DFT results

formula & space group & method & remark & energy of mixing from V and Ta in the Im-3m structure [meV/atom] \\
\hline
cubic V$_{3}$Ta & Fm$\bar{3}$m, #225 & PBE & doubtful: it includes the strain energy of another functional's geometry & 44.43 \\